Mg30FeVO32 (P4/mmm) was studied in HSE06, where its sizes of the largest moments within atomic spheres (Fe) equals 3.45 μB and its sizes of the largest moments within atomic spheres (V) equals 2.23 μB.
Within r2SCAN, rhombohedral K2Pd3Ag (R-3m) is found to have a field gradient Vzz (K) of -0.33 ×10²¹ V/m², a field gradient's asymmetry (K) of 0.00, a quadrupole coupling size (K) of 0.479 MHz, a highest NQR line (K) of 0.240 MHz, a field gradient Vzz (Pd) of -7.07 ×10²¹ V/m² and a field gradient's asymmetry (Pd) of 0.73.
Within r2SCAN, monoclinic La2IrPt (P2_1/m) is found to have a volume of 25 Å³ per atom.
Within r2SCAN, cubic MgTiPtGa (F-43m) is found to have a states at Fermi level with spin-orbit coupling of 0.45 per eV per atom.
Within r2SCAN, hexagonal Gd5Rh3 (P6_3/mcm) is found to have an electrons per atom (filled shells, Gd 5d) of 2.0, a band centre from the Fermi level (filled shells, Gd 5d) of -2.13 eV, an electrons per atom (filled shells, Gd 4f) of 7.0, a band centre from the Fermi level (filled shells, Gd 4f) of -5.34 eV, an electrons per atom (filled shells, Rh 4d) of 8.4 and a band centre from the Fermi level (filled shells, Rh 4d) of -2.51 eV.
Within r2SCAN, Sn2AsS (R-3m) is found to have an interband ε2 (3 eV) of 20 and an interband ε2 (5 eV) of 4.3.
rhombohedral CsBiSeS (R3m) was studied in r²SCAN+rVV10, where its energy of formation equals -0.9 eV per atom.
Within r2SCAN, monoclinic Ca2Mn2C2N (C2/m) is found to have a shear modulus of 58.4 GPa, a Young's modulus of 148 GPa, a Poisson ratio of 0.27, a density of 4.17 g/cm³, a hydrostatic bulk modulus of 106 GPa and a universal anisotropy index of 0.99.
Within r2SCAN, tetragonal TaVPd (P4/nmm) is found to have a colour CIELAB (L*) of 80, a colour CIELAB (a*) of 0.00, a colour CIELAB (b*) of 1 and a colour CIELAB (C*) of 1.
Within r2SCAN, orthorhombic TaNbSi (Fmmm) is found to have a mean Bader basin volume (Ta) of 16.6 Å³, a mean Bader basin volume (Nb) of 15.5 Å³ and a mean Bader basin volume (Si) of 16.3 Å³.
hexagonal tungsten dinitride (P6_422) was studied in r²SCAN shifted to the HSE06 gap, where its refractive index at long wavelengths equals 2.86, its electronic permittivity equals 8.16, its refractive index at 589 nm equals 3.84, its birefringence at long wavelengths equals 0.129, its birefringence at 589 nm equals 0.253 and its onset of direct absorption at 1 per μm equals 1.87 eV.
Within r²SCAN+rVV10, monoclinic ordered TlI0.4Cl0.6 (C2/m) is found to have an electrons per atom (filled shells, Tl 6s) of 1.9, a band centre from the valence band top (filled shells, Tl 6s) of -3.91 eV, an electrons per atom (filled shells, Tl 6p) of 0.8, an electrons per atom (filled shells, I 5p) of 5.2, a band centre from the valence band top (filled shells, I 5p) of -1.51 eV and an electrons per atom (filled shells, Cl 3p) of 5.4.
Within r2SCAN, tetragonal ordered YAs0.5P0.5 (P4/mmm) (remark: metallic, and in good metals electrons carry most of the heat) is found to have a bulk over shear modulus of 1.41, a longitudinal sound speed of 5.80 km/s, a transverse sound speed of 3.51 km/s, a mean sound speed of 3.88 km/s, a Debye temperature of 401 K and a minimum lattice thermal conductivity of 0.86 W/(m K).
Within r2SCAN, orthorhombic IrBe2 (Cmcm) is found to have a mean interband ε2 from 800 to 2500 nm of 8.4.
Within HSE06, orthorhombic La3ReO8 (Cmcm) is found to have a computed band gap of 3.2 eV.
Within r2SCAN, tetragonal zirconium(II) hydride is found to have a mean interband ε2 from 800 to 2500 nm of 30.
orthorhombic W2CoIr5 (Amm2) was studied in r2SCAN, where its mean Bader basin volume (W) equals 12.2 Å³, its mean Bader basin volume (Co) equals 10.1 Å³ and its mean Bader basin volume (Ir) equals 15.6 Å³.
LaAg2Ga2 (P4/nmm) was studied in r2SCAN, where its unscreened plasma energy of free electrons equals 5.00 eV, its least unscreened plasma energy over polarisations equals 4.43 eV, its lowest plasmon equals 11.87 eV, its plasmonic quality −ε1/ε2 at 633 nm equals 0.65, its sunlight absorbed by an opaque piece equals 36 % and its daylight through a 10 nm film equals 34 %.
tetragonal BaIr2B2 (I4/mmm) was studied in r2SCAN, where its states at the Fermi level per eV per atom of its element (Ba 5d) equals 0.34, its states at the Fermi level per eV per atom of its element (Ir 5d) equals 0.19 and its states at the Fermi level per eV per atom of its element (B 2p) equals 0.15.
Within r²SCAN+rVV10, monoclinic Na2CeSnI8 (P2/m) is found to have a site moments (Ce) of 0.80 μB.
Within r2SCAN, Ra3In2O5Br2 (I4/mmm) is found to have a mean Bader basin volume (Ra) of 27.1 Å³, a mean Bader basin volume (In) of 12.7 Å³, a mean Bader basin volume (O) of 14.7 Å³ and a mean Bader basin volume (Br) of 35.7 Å³.
monoclinic Rb2LaUTe4 (P2/m) was studied in r²SCAN+rVV10 shifted to the HSE06 gap, where its computed onset above band gap equals 0.05 eV, its onset of direct absorption at 10 per μm equals 3.43 eV, its direct absorption at 589 nm equals 3.3 per μm and its efficiency of an ideal solar cell 0.5 μm thick by direct absorption equals 30.0 %.
Within r2SCAN, 12R-Ba4ZrRu3O12 is found to have a field gradient Vzz (Zr) of 1.24 ×10²¹ V/m², a field gradient's asymmetry (Zr) of 0.01, a quadrupole coupling size (Zr) of 5.26 MHz and a highest NQR line (Zr) of 1.58 MHz.
Within r2SCAN, rhombohedral Sc8P3NSe4 (R-3m) is found to have a states at the Fermi level of 0.39 per eV per atom.